Computed values

monoclinic hafnium dioxide, W_{Hf}-H_{i} pair, charge 0, spin 1/2, about C1 symmetry, nucleus: O with 1 W at 2.01 Å, 2 Hf at 2.05 to 2.14 Å and 1 H at 2.18 Å, 2.01 Å from the atom with the most spin / PBEsol on HSE06 geometries / ¹⁷O isotropic hyperfine coupling constant: 3.65 MHz / A_dip(¹⁷O) (A∥ = A_iso + 2A_dip): -6.93 MHz / electric quadrupole interaction constant eQV_zz/h of O-17: -2.59 MHz / Voronoi spin population of the atom: 0.057 electrons